Computed values

| Formula | Symmetry | Functional | Shear modulus [GPa] | Young's modulus [GPa] |
|---|---|---|---|---|
| NaCuReCl₆ | P2₁ | r²SCAN+rVV10 | 11 | 28 |
| RhTiCl₆ | C2 | r²SCAN+U | 11 | 28 |
| Ti₄WMoBi₂ | P4/mmm | r²SCAN | 54 | 144 |
| CeMoO₄Cl | C2/m | r²SCAN | 17 | 48 |
| Cd₃AsI₃ | Cmc2₁ | r²SCAN+rVV10 | 8 | 22 |
| L10 TaIr | - | r²SCAN | 116 | 309 |
| BaSrCa3V3O13 | P-3 | r²SCAN+U | 37 | 96 |
| Sc3ZrN4 | Cmmm | r²SCAN | 175 | 417 |
| YBiMg₂O₆ | R3 | r²SCAN | 74 | 186 |
| OsRh₂Ir₃ | Cmmm | r²SCAN | 221 | 548 |
| ZnSiN2 | I-42d | r²SCAN | 128 | 321 |
| Mg₅Ti₃O₈ | P-6m2 | r²SCAN | 141 | 342 |
| K₂SnO₂ | P2₁2₁2₁ | r²SCAN | 17 | 42 |
| LaTa4O12 | Im-3m | r²SCAN | 117 | 297 |
| BaRuSi | P4/nmm | r²SCAN | 17 | 42 |
| Y₂MgBe₂Si₂O₁₀ | P2₁ | r²SCAN | 66 | 163 |
| GaAlTeO₆ | P4₂nm | r²SCAN | 130 | 325 |
| Fe6SiSb3 | P63/m | r²SCAN | 22 | 61 |
| Rb₂Nb₆P₃S₆ | P-62m | r²SCAN | 44 | 113 |
| Nb₂Al₂C | P6₃/mmc | r²SCAN | 63.6 | 167 |
| Mg18GeSe6S13 | R-3 | r²SCAN+rVV10 | 53 | 130 |
| HfZrAs₂ | P-6m2 | r²SCAN | 72 | 182 |
| CaTeO4 | Pbcn | r²SCAN | 44 | 115 |
| Pb₆Y₂HfSn₂Te₁₃ | P-1 | r²SCAN+rVV10 | 21 | 53 |
| LiCa₇Fe₈Te₈O₄₈ | P1 | r²SCAN+U | 43 | 112 |
| CaMoB₄ | Pbam | r²SCAN | 154 | 362 |
| RbZr2OTe2 | P4/mmm | GGA-PBEsol | 25 | 64 |
| ZnGaPS | R3m | r²SCAN | 47 | 118 |
| K2HgSnS4 | I-42m | r²SCAN+rVV10 | 17 | 42 |
| MgNbAl₂ | P4/mmm | GGA-PBEsol | 75 | 183 |
| Sr₂ZnO₃ | Immm | r²SCAN | 52 | 133 |
| Ag22Cu8TiTa8MoTe36Se4 | P-4 | r²SCAN+rVV10 | 13 | 34 |